Si, substitutional Pt neighboring substitutional Zn (Pt_Si–Zn_Si), charge -1, spin 1/2, about Cs symmetry, nucleus: Si with 4 Si at 2.36 Å, 5.99 Å from the atom with the most spin, mean of 2 alike; HSE06 (remark: sensitive to the k-mesh); Voronoi atomic spin population ρ 0.018 electrons; spin-up minus spin-down s occupation in the atom's PAW sphere 0.002 electrons; PAW-sphere p spin population of the atom 0.006 electrons
zinc-blende GaP in F-43m, Mg on Ga's site next to a vacancy of P, charge +1, spin 1/2, about C3v symmetry, nucleus: P with 4 Ga at 2.36 to 2.37 Å, 5.78 Å from the atom with the most spin, mean of 3 alike; DD-PBE0 on HSE06 geometries (remark: this charge is never the stable one); Voronoi atomic spin population ρ 0.007 electrons